tetragonal TaP (001) contact to hexagonal GaN (10-10)
functional: r2SCAN+rVV10 with HSE06 band edges
remark: this method failed a lab check: a barrier's change between two metals on one substrate
barrier height ΦBn: 1.04 eV
barrier height ΦBp: 2.16 eV

D019 Ni3Zr, compare: elements
functional: DFT (PBEsol)
electronic band gap from the PBE functional revised for solids (PBEsol): 0.00 eV

rock-salt NiO (100) on top of monoclinic Ga2O3 (100)
functional: r2SCAN+rVV10 with HSE06 band edges
valence band offset ΔEv (positive if lower in Ga2O3): 1.66 eV
conduction band offset ΔEc (positive if lower in Ga2O3): 2.12 eV

Si1−xGex (x = 0.875)/GaP1−xSbx (x = 0.6875) interface, strained to In0.25Ga0.75As (110)
functional: HSE06 + spin-orbit coupling
valence band offset ΔEv (positive if lower in GaP0.3125Sb0.6875): -0.0144 eV
theoretical energy gap of Si0.125Ge0.875: 0.392 eV
theoretical energy gap of GaP0.3125Sb0.6875: 0.737 eV

P-6m2 ZrTe(10-10) on Fm-3m MgO(100)
functional: r2SCAN+rVV10 with HSE06 band edges
remark: this method failed a lab check: a barrier's change between two metals on one substrate
barrier height ΦBn: 4.62 eV
barrier height ΦBp: 2.07 eV

orthorhombic YGe3 (001)/rock-salt MgO (100) stack
functional: r2SCAN+rVV10
shortest nearest-neighbour distance across the interface: 2.31 angstrom
interface dipole potential step ΔV: 1.18 eV

hexagonal ZnO (11-20) on top of cubic GaP (100)
functional: r2SCAN+rVV10 with HSE06 band edges
valence band offset ΔEv (positive if lower in GaP): -1.46 eV
conduction band offset ΔEc (positive if lower in GaP): -1.15 eV

orthorhombic Co2Si (101) contact to orthorhombic LaScO3 (100)
functional: r2SCAN+rVV10 with HSE06 band edges
remark: this method failed a lab check: a barrier's change between two metals on one substrate
barrier height ΦBn: 2.22 eV
barrier height ΦBp: 3.62 eV

cubic BaZrO3 (100)/cubic CaO (100) stack
functional: r2SCAN+rVV10
W_sep: 1.00 J/m²
shortest nearest-neighbour distance across the interface: 2.20 angstrom
interface dipole potential step ΔV: 0.952 eV

zircon-type ZrSiO4 (110) on top of orthorhombic Ca2SnO4 (010), coincidence cell 2
functional: r2SCAN+rVV10 with HSE06 band edges
valence band offset ΔEv (positive if lower in Ca2SnO4): -1.43 eV
conduction band offset ΔEc (positive if lower in Ca2SnO4): 0.589 eV

monoclinic MgMoO4 (110)/rhombohedral InSe (0001) stack
functional: r2SCAN+rVV10
W_sep: 0.254 J/m²
shortest nearest-neighbour distance across the interface: 3.22 angstrom
interface dipole potential step ΔV: 0.0662 eV

CsCl-type PdMg
functional: DFT (r2SCAN)
formation enthalpy: -0.72 eV atom⁻¹

TiTe2/1L-MoSi2N4 contact
functional: r2SCAN+rVV10
unrelaxed work of adhesion: 0.278 J/m²
interfacial separation d_int: 3.54 angstrom
contact work function: 5.02 eV
ΔE_vac on adding the sheet: -0.162 eV

cubic LiBr (110)/cubic K2Se (110) stack, coincidence cell 2
functional: r2SCAN+rVV10
W_sep: 0.617 J/m²
shortest nearest-neighbour distance across the interface: 2.49 angstrom
interface dipole potential step ΔV: 0.697 eV

P63mc CdSe(10-10) on P2/c ScTaO4(11-1)
functional: r2SCAN+rVV10 with HSE06 band edges
valence band offset ΔEv (positive if lower in ScTaO4): 2.66 eV
conduction band offset ΔEc (positive if lower in ScTaO4): -1.67 eV

cubic KCl (100)/hexagonal BN (0001) stack
functional: r2SCAN+rVV10
W_sep: 0.251 J/m²
shortest nearest-neighbour distance across the interface: 3.37 angstrom
interface dipole potential step ΔV: 0.167 eV